Simulation summary

| crystal | space group | system | functional | remark | result |
|---|---|---|---|---|---|
| CoNi4Si10 | Immm | -1% biaxial strain in the (100) plane | GFN1-xTB (tight binding) | - | strain energy 1.190 meV per atom; ⟨σ_∥⟩ (tension positive) -1.343 GPa |
| MoS2 | - | sheet, +0.5% biaxial strain in its plane | rev-vdW-DF2 | - | strain energy 0.788 meV per atom; average in-plane stress (tensile positive) 0.858 N/m |
| AgCu5Sn2 | Pm | +2% biaxial strain in the (010) plane, other dimensions held | PET-MAD-S 1.6 (machine-learned potential) | - | strain energy 7.905 meV per atom; ⟨σ_∥⟩ (tension positive) 4.041 GPa |
| K2TaNbO6 | P4/mmm | +1.8% shear strain between [001] and [100] | PET-OMAD-S (machine-learned potential) | - | strain energy 1.173 meV per atom; shearing stress (τ) 1.633 GPa |
| Li16Ta2N8O | R-3 | +0.75% biaxial strain in the (0001) plane | MACE-MPA-0 (machine-learned potential) | - | strain energy 0.568 meV per atom; ⟨σ_∥⟩ (tension positive) 1.194 GPa |
| chalcopyrite copper indium diselenide | - | [001] axis strained by +2%, remaining dimensions unchanged | PBE | - | strain energy 1.641 meV per atom |
| half-Heusler ZrPdSn | - | +1.5% equibiaxial strain in (111) | r2SCAN | - | strain energy 7.026 meV per atom; ⟨σ_∥⟩ (tension positive) 3.450 GPa |
| monoclinic CoGe | C2/m | +1.5% biaxial strain in the (001) plane | PET-MAD-S 1.6 (machine-learned potential) | - | strain energy 5.193 meV per atom; ⟨σ_∥⟩ (tension positive) 4.166 GPa |
| trigonal Al2InN3 | P-3m1, trigonal | +1% equibiaxial strain in (0001) | PBE | - | strain energy 3.141 meV per atom; ⟨σ_∥⟩ (tension positive) 5.161 GPa |
| BiInSb2Te6 | Cm | -1% uniaxial strain along [010] | PBE+D3(BJ) | - | strain energy 0.519 meV per atom; stress along the uniaxial loading direction (positive for tension) -0.481 GPa |
| monoclinic SnGeSSe3 | Pm, monoclinic | +2.4% equibiaxial strain in (001) | PBE+D3(BJ) | - | strain energy 8.946 meV per atom; ⟨σ_∥⟩ (tension positive) 2.494 GPa |
| epsilon-iron | - | uniaxial [11-20] strain of -3% | EAM (force field) | - | strain energy 1.235 meV per atom; stress along the uniaxial loading direction (positive for tension) -1.637 GPa |
| galena (lead sulfide) | - | biaxially strained by +1% in the (001) plane, cell otherwise fixed | LDA | - | strain energy 2.694 meV per atom; ⟨σ_∥⟩ (tension positive) 1.696 GPa |
| perovskite cesium cadmium fluoride | - | uniaxial [110] strain of -2% | PBEsol | - | strain energy 1.589 meV per atom; stress along the uniaxial loading direction (positive for tension) -1.282 GPa |
| monoclinic HfGeTi2O8 | P2, monoclinic | +1.2% equibiaxial strain in (001) | r2SCAN | - | strain energy 3.117 meV per atom; ⟨σ_∥⟩ (tension positive) 3.697 GPa |
| trigonal In3GaSe3S | P3m1, trigonal | biaxially strained by +1% in the (0001) plane, cell otherwise fixed | PET-OMAD-S+D3(BJ) (machine-learned potential) | - | strain energy 1.620 meV per atom; ⟨σ_∥⟩ (tension positive) 0.992 GPa |
| tetragonal MnCuZnAl | P4mm, tetragonal | +2.25% [100]/[001] shear strain | PET-OMat-S (machine-learned potential) | - | strain energy 1.935 meV per atom; shearing stress (τ) 2.094 GPa |
| tetragonal silicon carbide | I-4m2, tetragonal | -2% equibiaxial strain in (001) | PET-OMAD-S (machine-learned potential) | - | strain energy 3.982 meV per atom; ⟨σ_∥⟩ (tension positive) -4.432 GPa |
| Zr2Ti2NbN5 | C2/m | -2% biaxial strain in the (001) plane | PET-MAD-S 1.6 (machine-learned potential) | - | strain energy 12.04 meV per atom; ⟨σ_∥⟩ (tension positive) -9.204 GPa |
| AlNbAs2Br2 | - | freestanding sheet, under an in-plane biaxial strain of +0.8% | MACE-MPA-0+D3(BJ) (machine-learned potential) | - | strain energy 0.456 meV per atom; average in-plane stress (tensile positive) 0.227 N/m |
| β-silicon nitride | P63/m, hexagonal | biaxially strained by +2.4% in the (0001) plane, cell otherwise fixed | PBEsol | - | strain energy 21.31 meV per atom; ⟨σ_∥⟩ (tension positive) 13.19 GPa |
| hexagonal LuGaO3 | P63/mmc, hexagonal | -0.5% equibiaxial strain in (0001) | LDA | doubtful: it includes the strain energy of another functional's geometry | strain energy -0.621 meV per atom |
| Sb2Se2Te | R-3m | -1% biaxial strain in the (0001) plane | PET-MAD-S 1.6+D3(BJ) (machine-learned potential) | - | strain energy 1.314 meV per atom; ⟨σ_∥⟩ (tension positive) -0.755 GPa |
| orthorhombic HfZr3O8 | Pmm2, orthorhombic | +1.5% equibiaxial strain in (010) | PBE | - | strain energy 3.613 meV per atom; ⟨σ_∥⟩ (tension positive) 3.180 GPa |